Relaxed structures from a DFT study of Zn on B's site in BAs (F-43m)

They can include metastable forms and reference structures, such as a clean host or a free molecule. Learned potentials proposed many of the starting structures, and made any amorphous part.

A periodic cell (As128B127Zn, charge -1), relaxed in HSE06:
256
Lattice="-9.5425 9.5425 9.5425 9.5425 -9.5425 9.5425 9.5425 9.5425 -9.5425" pbc="T T T"
As 8.348 8.35 -8.348
B 9.541 7.157 -7.157
B 7.15 9.534 -7.151
As 8.35 5.963 -5.964
As 5.96 8.343 -5.96
As 10.732 8.349 -5.963
As 8.349 10.703 -5.932
As 5.931 13.121 -5.932
B 9.542 4.771 -4.771
B 7.156 7.153 -4.767
B 11.924 7.157 -4.774
B 4.767 9.538 -4.767
B 7.15 11.922 -4.763
B 9.538 9.521 -4.749
B 4.749 14.309 -4.749
As 8.35 3.579 -3.578
As 13.12 3.581 -3.579
As 5.964 5.961 -3.579
As 10.734 5.963 -3.577
As 3.574 8.346 -3.574
As 8.349 8.337 -3.565
As 5.96 10.731 -3.572
As 3.565 13.121 -3.565
B 9.543 2.393 -2.378
B 14.315 2.39 -2.381
B 2.428 4.752 -2.428
B 7.157 4.77 -2.385
B 11.927 4.772 -2.385
B 9.541 7.149 -2.378
B 4.769 7.153 -2.381
B 2.381 9.541 -2.381
B 7.156 9.539 -2.381
B 4.767 11.928 -2.381
B 2.378 14.313 -2.378
As 1.311 3.46 -1.311
As 8.35 1.193 -1.192
As 13.12 1.192 -1.19
As 5.964 3.577 -1.194
As 10.735 3.582 -1.189
As 3.574 5.961 -1.189
As 8.349 5.961 -1.189
As 1.189 8.346 -1.189
As 5.964 8.35 -1.19
As 3.579 10.736 -1.19
As 1.189 13.12 -1.189
B 0 -0.001 0
B 9.542 0 0
B 2.427 2.343 -0.019
B 16.656 2.343 0.019
B 7.157 2.386 -0.001
B 11.927 2.386 0.002
Zn -0.001 4.771 0
B 4.772 4.771 0
B 9.542 4.771 0
B 2.428 7.199 0.019
B 7.157 7.157 0.002
B 0 9.544 0
B 4.793 9.564 0.005
B 2.385 11.928 0.002
B -0.001 14.314 0
As 8.35 -1.193 1.193
As 1.189 1.196 1.19
As 5.964 1.192 1.19
As 10.734 1.193 1.193
As 15.474 1.16 1.193
As 3.574 3.582 1.19
As 8.349 3.582 1.19
As 13.121 3.577 1.194
As 5.964 5.965 1.194
As 10.735 5.961 1.19
As -1.19 8.346 1.19
As 8.35 8.349 1.193
As 3.61 8.382 1.193
As 1.194 10.735 1.194
As 5.976 10.748 1.193
As -1.19 13.12 1.19
As 3.577 13.121 1.193
As 1.189 15.507 1.19
As -1.312 3.46 1.312
As 1.311 6.083 1.312
B 9.541 -2.386 2.386
B 2.381 0.002 2.382
B 7.156 0.004 2.382
B 11.924 -0.004 2.386
B -0.02 2.343 2.428
B 4.769 2.39 2.382
B 9.541 2.393 2.379
B 14.305 2.38 2.392
B -2.429 4.752 2.428
B 2.427 4.79 2.428
B 7.157 4.772 2.386
B 11.928 4.77 2.386
B 9.543 7.149 2.379
B 0.018 7.199 2.429
B 4.779 7.163 2.392
B -2.382 9.541 2.382
B 7.161 9.546 2.386
B 2.391 9.551 2.392
B 0.001 11.928 2.386
B 4.774 11.932 2.386
B -2.379 14.313 2.379
B 2.378 14.315 2.378
As 8.348 -3.577 3.579
As 5.96 -1.189 3.573
As 10.732 -1.192 3.578
As 3.574 1.197 3.575
As 8.349 1.206 3.566
As 13.114 1.189 3.583
As 1.189 3.582 3.575
As 5.964 3.581 3.58
As 10.734 3.579 3.578
As -1.19 5.961 3.575
As 3.61 5.964 3.611
As 8.35 5.963 3.578
As 13.12 5.961 3.58
As -3.575 8.346 3.575
As 10.735 8.337 3.566
As 1.192 8.382 3.611
As 5.97 8.353 3.583
As -1.19 10.736 3.58
As 3.582 10.742 3.583
As -3.566 13.121 3.566
As 1.192 13.122 3.578
As 3.565 15.507 3.566
B 9.538 0.022 4.75
B 9.546 9.521 4.75
B -4.75 14.309 4.75
B 4.749 14.318 4.75
B 9.542 -4.771 4.77
B 7.151 -2.38 4.763
B 11.924 -2.39 4.773
B 4.767 0.004 4.768
B 2.381 2.39 4.77
B 7.156 2.39 4.768
B 11.924 2.385 4.775
B 0 4.771 4.773
B 4.792 4.776 4.793
B 9.542 4.771 4.772
B -2.382 7.153 4.77
B 2.391 7.163 4.78
B 7.161 7.157 4.775
B 11.928 7.153 4.768
B -4.768 9.539 4.768
B 4.775 9.546 4.776
B 0.004 9.564 4.793
B -2.382 11.928 4.768
B 2.385 11.932 4.775
As 5.931 -3.578 5.932
As 8.349 -1.161 5.932
As -5.932 13.121 5.932
As 8.352 -5.961 5.968
As 10.732 -3.582 5.968
As 3.572 -1.189 5.961
As 1.19 1.192 5.965
As 5.96 1.199 5.961
As 10.732 1.193 5.964
As -1.195 3.577 5.964
As 3.579 3.581 5.965
As 8.35 3.579 5.965
As -3.58 5.961 5.965
As 1.194 5.965 5.964
As 5.976 5.964 5.977
As 10.734 5.963 5.965
As -5.961 8.343 5.961
As 8.352 8.349 5.964
As -1.19 8.35 5.965
As 3.582 8.353 5.971
As -3.573 10.731 5.961
As 1.193 10.748 5.977
As 5.968 10.739 5.968
B 7.114 -4.752 7.115
B 9.523 -2.343 7.115
B 4.763 -2.38 7.151
B 2.381 0.004 7.157
B 7.151 0.008 7.151
B -0.002 2.386 7.157
B 4.767 2.39 7.157
B 9.541 2.386 7.158
B -2.386 4.77 7.157
B 2.385 4.772 7.157
B 7.164 4.772 7.165
B -4.768 7.153 7.157
B 0.001 7.156 7.157
B 4.774 7.157 7.161
B 9.543 7.157 7.158
B -7.151 9.534 7.151
B -2.382 9.539 7.157
B 2.385 9.546 7.161
B 7.16 9.544 7.161
B -4.764 11.922 7.151
As 8.23 -3.46 8.231
As 3.578 -3.577 8.349
As 3.565 1.206 8.35
As 8.348 1.193 8.349
As 1.189 3.582 8.35
As -1.19 5.961 8.35
As -8.349 8.35 8.349
As -3.566 8.337 8.35
As 8.352 -8.346 8.353
As 5.967 -5.961 8.353
As 1.192 -1.194 8.351
As 5.931 -1.161 8.35
As -1.193 1.193 8.351
As -3.578 3.579 8.351
As 5.964 3.579 8.351
As -5.965 5.963 8.351
As 3.577 5.963 8.351
As 8.352 5.964 8.353
As 1.192 8.349 8.351
As 5.963 8.349 8.353
As -5.932 10.703 8.35
B 4.77 -4.771 9.543
B 2.385 -2.386 9.542
B 7.114 -2.343 9.524
B 0 0 9.543
B 4.749 0.022 9.539
B -2.379 2.393 9.544
B 2.378 2.393 9.542
B 7.157 2.386 9.542
B -4.772 4.771 9.543
B -0.001 4.771 9.543
B 4.771 4.771 9.543
B -2.379 7.149 9.542
B 2.378 7.149 9.544
B -7.158 7.157 9.542
B 7.157 7.157 9.544
B -4.75 9.521 9.539
B 4.749 9.521 9.547
As 5.967 -3.582 10.733
As 3.577 -1.192 10.733
As 1.192 1.193 10.735
As 5.963 1.193 10.733
As -1.19 3.582 10.736
As 3.577 3.579 10.735
As -3.578 5.963 10.735
As 1.189 5.961 10.736
As 5.964 5.963 10.735
As -5.964 8.349 10.733
As 3.565 8.337 10.736
B 4.772 -2.39 11.924
B 2.385 -0.004 11.924
B 0.001 2.386 11.928
B 4.774 2.385 11.924
B -2.386 4.772 11.928
B 2.385 4.77 11.928
B -4.775 7.157 11.924
B 4.767 7.153 11.929
As -1.19 1.192 13.121
As 3.582 1.189 13.115
As -3.58 3.581 13.121
As 1.194 3.577 13.121
As 3.579 5.961 13.121
B -2.382 2.39 14.316
B 2.391 2.38 14.306
As 1.192 1.16 15.475
B 0.018 2.343 16.657

A periodic cell (As128B127Zn, charge -1), relaxed in DD-r2SCAN (10.7% exact exchange):
256
Lattice="-9.5469 9.5469 9.5469 9.5469 -9.5469 9.5469 9.5469 9.5469 -9.5469" pbc="T T T"
As 8.352 8.354 -8.352
B 9.545 7.16 -7.16
B 7.154 9.539 -7.154
As 8.353 5.966 -5.967
As 5.962 8.347 -5.963
As 10.737 8.353 -5.966
As 8.353 10.709 -5.935
As 5.935 13.127 -5.935
B 9.546 4.773 -4.773
B 7.159 7.156 -4.77
B 11.929 7.161 -4.777
B 4.769 9.543 -4.769
B 9.542 9.526 -4.752
B 7.154 11.928 -4.765
B 4.752 14.316 -4.752
As 8.354 3.581 -3.579
As 13.126 3.583 -3.581
As 5.967 5.964 -3.581
As 10.739 5.966 -3.579
As 3.576 8.35 -3.576
As 8.353 8.341 -3.568
As 5.962 10.736 -3.574
As 3.567 13.127 -3.568
B 9.547 2.394 -2.379
B 14.322 2.391 -2.382
B 2.427 4.753 -2.427
B 7.16 4.772 -2.386
B 11.933 4.775 -2.386
B 4.771 7.156 -2.382
B 9.545 7.153 -2.379
B 2.382 9.545 -2.382
B 7.159 9.543 -2.382
B 4.769 11.933 -2.382
B 2.379 14.319 -2.379
As 1.306 3.467 -1.306
As 8.354 1.194 -1.193
As 13.126 1.193 -1.19
As 5.966 3.579 -1.194
As 10.74 3.583 -1.19
As 3.576 5.964 -1.19
As 8.353 5.964 -1.19
As 1.19 8.35 -1.19
As 5.967 8.354 -1.19
As 3.58 10.741 -1.19
As 1.19 13.127 -1.19
B -0.001 -0.001 0
B 9.546 0 0
B 2.427 2.346 -0.02
B 16.666 2.346 0.02
B 7.16 2.387 -0.001
B 11.933 2.387 0.002
Zn 0 4.774 0
B 4.774 4.773 0
B 9.546 4.773 0
B 2.427 7.201 0.02
B 7.16 7.16 0.002
B -0.001 9.548 0
B 4.794 9.568 0.005
B 2.386 11.934 0.002
B -0.001 14.32 0
As 8.353 -1.194 1.193
As 1.19 1.197 1.19
As 5.967 1.193 1.191
As 10.739 1.194 1.193
As 15.482 1.162 1.194
As 3.576 3.583 1.19
As 8.353 3.583 1.19
As 13.126 3.579 1.195
As 5.966 5.968 1.195
As 10.74 5.964 1.19
As -1.191 8.35 1.19
As 3.611 8.385 1.194
As 8.354 8.353 1.193
As 1.194 10.74 1.195
As 5.979 10.753 1.194
As -1.191 13.127 1.19
As 3.579 13.128 1.193
As 1.19 15.514 1.19
As -1.307 3.467 1.307
As 1.306 6.08 1.307
B 9.545 -2.387 2.387
B 2.382 0.002 2.383
B 7.159 0.004 2.383
B 11.929 -0.004 2.387
B -0.021 2.346 2.427
B 4.771 2.391 2.383
B 9.545 2.394 2.38
B 14.312 2.381 2.393
B -2.428 4.753 2.427
B 2.427 4.794 2.427
B 7.16 4.775 2.387
B 11.933 4.772 2.387
B 0.019 7.201 2.427
B 4.781 7.166 2.393
B 9.547 7.153 2.38
B -2.383 9.545 2.383
B 2.392 9.555 2.393
B 7.164 9.551 2.387
B 0.001 11.934 2.387
B 4.776 11.938 2.387
B -2.38 14.319 2.38
B 2.379 14.321 2.38
As 8.352 -3.579 3.58
As 5.962 -1.19 3.574
As 10.737 -1.193 3.58
As 3.576 1.197 3.576
As 8.353 1.206 3.568
As 13.12 1.19 3.584
As 1.19 3.583 3.577
As 5.967 3.583 3.581
As 10.739 3.581 3.58
As -1.191 5.964 3.577
As 3.611 5.967 3.612
As 8.354 5.966 3.58
As 13.126 5.964 3.581
As -3.577 8.35 3.576
As 10.74 8.341 3.568
As 1.193 8.385 3.612
As 5.973 8.357 3.584
As -1.191 10.741 3.581
As 3.583 10.747 3.584
As -3.568 13.127 3.568
As 1.192 13.128 3.58
As 3.567 15.514 3.568
B 9.546 -4.773 4.772
B 7.154 -2.381 4.765
B 11.929 -2.391 4.776
B 4.769 0.004 4.77
B 9.542 0.021 4.753
B 2.382 2.391 4.772
B 7.159 2.391 4.77
B 11.929 2.386 4.777
B -0.001 4.773 4.775
B 4.794 4.778 4.794
B 9.546 4.773 4.774
B -2.383 7.156 4.772
B 2.392 7.166 4.782
B 7.164 7.161 4.777
B 11.933 7.156 4.77
B -4.77 9.543 4.77
B 9.551 9.526 4.753
B 0.004 9.568 4.794
B 4.777 9.551 4.778
B -2.383 11.933 4.77
B 2.386 11.938 4.777
B -4.753 14.316 4.753
B 4.752 14.325 4.753
As 5.935 -3.58 5.936
As 8.353 -1.162 5.936
As -5.936 13.127 5.936
As 8.356 -5.964 5.971
As 10.736 -3.583 5.971
As 3.573 -1.19 5.963
As 1.19 1.193 5.967
As 5.962 1.2 5.963
As 10.737 1.194 5.966
As -1.195 3.579 5.967
As 3.58 3.583 5.967
As 8.353 3.581 5.968
As -3.581 5.964 5.968
As 1.194 5.968 5.967
As 5.979 5.967 5.979
As 10.739 5.966 5.968
As -5.964 8.347 5.963
As -1.191 8.354 5.968
As 3.583 8.357 5.973
As 8.356 8.353 5.966
As -3.574 10.736 5.963
As 5.97 10.744 5.971
As 1.193 10.753 5.979
B 7.119 -4.753 7.12
B 9.526 -2.346 7.12
B 4.765 -2.381 7.154
B 2.382 0.004 7.16
B 7.154 0.008 7.154
B -0.002 2.387 7.161
B 4.769 2.391 7.16
B 9.545 2.387 7.161
B -2.387 4.772 7.161
B 2.386 4.775 7.161
B 7.167 4.774 7.168
B -4.77 7.156 7.16
B 0.001 7.16 7.161
B 4.776 7.161 7.165
B 9.548 7.16 7.161
B -7.155 9.539 7.154
B -2.383 9.543 7.16
B 7.164 9.549 7.165
B 2.387 9.551 7.165
B -4.766 11.928 7.154
As 8.24 -3.467 8.241
As 8.356 -8.35 8.357
As 5.97 -5.964 8.357
As 3.58 -3.579 8.353
As 1.192 -1.194 8.354
As 5.935 -1.162 8.354
As -1.194 1.194 8.354
As 3.567 1.206 8.354
As 8.352 1.193 8.353
As -3.58 3.581 8.354
As 1.19 3.583 8.353
As 5.967 3.581 8.354
As -5.968 5.966 8.354
As -1.191 5.964 8.353
As 3.579 5.966 8.354
As 8.356 5.967 8.357
As -3.568 8.341 8.354
As -8.353 8.354 8.353
As 1.192 8.353 8.354
As 5.966 8.353 8.357
As -5.936 10.709 8.354
B 4.772 -4.773 9.547
B 2.386 -2.387 9.546
B 7.119 -2.346 9.527
B -0.001 0 9.547
B 4.752 0.021 9.543
B -2.38 2.394 9.548
B 2.379 2.394 9.546
B 7.16 2.387 9.546
B -4.774 4.773 9.547
B -0.001 4.773 9.547
B 4.773 4.773 9.547
B -7.161 7.16 9.546
B -2.38 7.153 9.546
B 2.379 7.153 9.548
B 7.16 7.16 9.548
B -4.753 9.526 9.542
B 4.752 9.526 9.552
As 5.97 -3.583 10.737
As 3.579 -1.193 10.738
As 1.192 1.194 10.74
As 5.966 1.194 10.738
As -1.191 3.583 10.741
As 3.579 3.581 10.74
As -3.58 5.966 10.74
As 1.19 5.964 10.741
As 5.967 5.966 10.74
As 3.567 8.341 10.741
As -5.967 8.353 10.738
B 4.775 -2.391 11.93
B 2.386 -0.004 11.93
B 0.001 2.387 11.934
B 4.776 2.386 11.93
B -2.387 4.775 11.934
B 2.386 4.772 11.934
B -4.778 7.161 11.93
B 4.769 7.156 11.934
As -1.191 1.193 13.127
As 3.583 1.19 13.121
As -3.581 3.583 13.127
As 1.194 3.579 13.127
As 3.58 5.964 13.127
B -2.383 2.391 14.322
B 2.392 2.381 14.312
As 1.193 1.162 15.483
B 0.019 2.346 16.667

A periodic cell (As128B127Zn, net moment 1 μB), relaxed in r2SCAN:
256
Lattice="-9.5691 9.5691 9.5691 9.5691 -9.5691 9.5691 9.5691 9.5691 -9.5691" pbc="T T T"
B 9.569 7.18 -7.18
B 7.177 9.569 -7.179
As 8.368 5.985 -5.987
As 13.154 5.982 -5.982
B 7.173 7.179 -4.787
As 3.586 3.588 -3.587
As 13.155 3.587 -3.587
As 5.973 5.985 -3.592
As 10.763 6.017 -3.623
As 3.584 8.371 -3.585
As 8.368 8.38 -3.592
As 5.98 10.767 -3.585
As 3.587 13.157 -3.585
B 4.782 2.393 -2.392
B 2.391 4.778 -2.384
B 7.166 4.791 -2.397
B 11.94 4.829 -2.44
B 4.78 7.18 -2.391
B 9.561 7.186 -2.398
B 2.39 9.569 -2.391
B 7.173 9.572 -2.391
B 4.783 11.962 -2.391
B 2.392 14.353 -2.391
As 10.657 3.721 -1.303
As 3.588 1.198 -1.194
As 8.377 1.203 -1.189
As 1.196 3.585 -1.193
As 5.979 3.59 -1.197
As 3.587 5.98 -1.195
As 8.337 6.017 -1.197
As 13.152 5.985 -1.198
As 1.196 8.373 -1.195
As 5.966 8.386 -1.195
As 3.584 10.768 -1.195
As 1.198 13.154 -1.195
As 5.979 13.157 -1.194
As 3.587 15.549 -1.194
B 0 0 0
B 4.782 0 0.002
B 2.39 2.392 0
B 7.171 2.393 0.001
Zn 11.946 2.378 -0.014
B 0 4.784 0.001
B 4.782 4.785 0
B 9.52 4.829 -0.019
B 2.391 7.177 0
B 7.153 7.199 -0.003
B 0.004 9.574 -0.001
B 4.776 9.577 0
B 2.391 11.961 0
B 0.006 14.347 0
B 4.778 14.348 0.001
As 3.586 -1.195 1.196
As 13.155 -1.195 1.195
As 1.196 1.199 1.193
As 5.979 1.195 1.199
As 15.553 1.194 1.192
As -1.194 3.588 1.197
As 3.588 3.586 1.194
As 8.373 3.587 1.195
As 1.197 5.98 1.196
As 5.978 5.982 1.194
As 10.762 5.985 1.192
As -1.188 8.383 1.198
As 3.587 8.374 1.196
As 8.369 8.376 1.194
As 1.197 10.767 1.197
As 5.979 10.766 1.196
As -1.197 13.157 1.196
As 3.585 13.155 1.198
As 1.196 15.549 1.196
As -1.195 17.94 1.194
As 10.657 1.089 1.33
As 13.278 3.709 1.318
B 2.391 0.007 2.386
B 7.166 -0.005 2.399
B 11.94 -0.048 2.437
B 0 2.393 2.392
B 4.782 2.392 2.393
B 9.52 2.372 2.438
B 14.381 2.394 2.421
B -2.388 4.785 2.394
B 2.392 4.779 2.387
B 7.175 4.782 2.39
B 11.962 4.813 2.421
B 0.002 7.179 2.391
B 4.783 7.174 2.389
B 9.568 7.178 2.391
B -2.392 9.572 2.391
B 2.392 9.569 2.391
B 7.179 9.57 2.389
B -0.001 11.962 2.391
B 4.784 11.961 2.392
B 2.39 14.354 2.392
As 8.368 -3.595 3.593
As 13.154 -3.59 3.59
As 1.195 -1.183 3.576
As 5.973 -1.2 3.593
As 10.763 -1.231 3.625
As 15.546 -1.194 3.586
As -1.195 1.197 3.589
As 3.586 1.197 3.588
As 8.337 1.195 3.625
As 13.152 1.194 3.593
As -3.561 3.592 3.617
As 1.197 3.588 3.588
As 5.978 3.586 3.59
As 10.762 3.584 3.593
As -1.19 5.985 3.593
As 3.589 5.971 3.579
As 8.374 5.978 3.586
As -3.585 8.38 3.593
As 1.199 8.374 3.589
As 5.984 8.369 3.582
As -1.197 10.769 3.589
As 3.589 10.764 3.588
As 1.194 13.159 3.588
As 5.981 13.155 3.587
B 9.569 -4.788 4.788
B 2.388 -2.37 4.763
B 7.173 -2.395 4.788
B 11.957 -2.415 4.807
B 0 0.003 4.782
B 4.78 0.001 4.788
B 9.561 -0.006 4.794
B 14.35 0 4.786
B -2.378 2.39 4.801
B 2.391 2.392 4.785
B 7.153 2.389 4.808
B 11.958 2.391 4.788
B -4.785 4.785 4.79
B 0.002 4.783 4.787
B 4.783 4.781 4.783
B 9.568 4.782 4.786
B -2.392 7.178 4.786
B 2.394 7.159 4.767
B 7.178 7.174 4.782
B -4.787 9.572 4.787
B 0.002 9.572 4.786
B 4.79 9.564 4.776
B -2.412 11.964 4.767
B 2.392 11.962 4.781
B -0.006 14.36 4.776
B 4.781 14.351 4.784
As 6.016 10.764 5.946
As 5.977 -3.591 5.983
As 10.764 -3.602 5.994
As 3.584 -1.194 5.979
As 8.368 -1.2 5.989
As 1.196 1.197 5.981
As 5.966 1.196 5.994
As 10.761 1.194 5.984
As -1.187 3.59 5.991
As 3.587 3.588 5.982
As 8.369 3.585 5.984
As -3.585 5.985 5.989
As 1.199 5.981 5.982
As 5.984 5.974 5.978
As 10.765 5.981 5.984
As 3.592 8.347 5.955
As -5.98 8.383 5.991
As -1.191 8.379 5.987
As 8.379 8.369 5.977
As -3.589 10.769 5.982
As 1.202 10.772 5.987
As -1.224 13.163 5.955
B 2.407 9.534 7.142
B 4.828 11.942 7.129
B -0.037 11.977 7.141
B 9.569 -7.178 7.177
B 7.177 -4.787 7.177
B 4.781 -2.391 7.177
B 9.569 -2.395 7.18
B 2.39 0.001 7.177
B 7.173 0.001 7.181
B 0.004 2.391 7.182
B 4.776 2.392 7.185
B 9.568 2.391 7.178
B -2.392 4.783 7.18
B 2.392 4.783 7.178
B 7.179 4.781 7.178
B -4.787 7.179 7.18
B 0.002 7.177 7.18
B 4.79 7.168 7.173
B 9.571 7.174 7.178
B -7.179 9.574 7.182
B -2.393 9.572 7.18
B 7.185 9.563 7.171
As 3.721 10.658 8.266
As 5.984 -5.985 8.371
As 8.375 -3.588 8.375
As 1.192 -1.193 8.371
As 5.98 -1.194 8.375
As -1.197 1.197 8.374
As 3.584 1.197 8.376
As 8.372 1.197 8.375
As 1.197 3.589 8.376
As 5.979 3.588 8.374
As -1.197 5.981 8.377
As 3.589 5.98 8.373
As 8.385 5.967 8.374
As 6.016 8.338 8.372
As -8.373 8.373 8.374
As -3.589 8.374 8.377
As 1.202 8.379 8.38
B 4.828 9.521 9.55
B 7.178 -7.179 9.568
B 4.812 -4.756 9.571
B 2.389 -2.39 9.568
B 7.191 -2.377 9.567
B -0.001 0.001 9.569
B 4.783 0.001 9.57
B -2.393 2.392 9.57
B 2.391 2.392 9.569
B 7.176 2.393 9.57
B -0.001 4.783 9.571
B 4.784 4.784 9.569
B -7.178 7.177 9.57
B -2.412 7.159 9.572
B 2.392 7.173 9.57
B 7.198 7.154 9.566
B -0.037 9.534 9.585
As 6.008 -3.56 10.769
As 3.587 -1.193 10.766
As 1.198 1.197 10.762
As 5.979 1.198 10.765
As -1.197 3.588 10.765
As 3.585 3.589 10.763
As -3.6 5.971 10.768
As 1.194 5.98 10.768
As 5.981 5.979 10.763
As -1.224 8.347 10.771
B 4.784 -2.387 11.963
B 2.392 0.001 11.962
B 0.006 2.392 11.955
B 4.778 2.393 11.956
B -2.396 4.781 11.961
B 2.39 4.784 11.962
B 7.173 4.784 11.958
B -4.789 7.174 11.962
B -0.006 7.168 11.968
B 4.781 7.176 11.959
As -1.184 1.196 13.145
As 5.969 3.59 13.148
As 3.591 -3.56 13.186
As 1.196 -1.194 13.158
As 3.587 1.198 13.158
As 1.196 3.588 13.157
B -2.371 2.389 14.331
B 2.389 -2.377 14.369
B 0.002 0.001 14.351
B 2.391 2.393 14.354
B 4.78 4.784 14.352
As -1.194 3.585 15.548
As 1.196 1.197 15.55
As -1.194 1.194 17.94
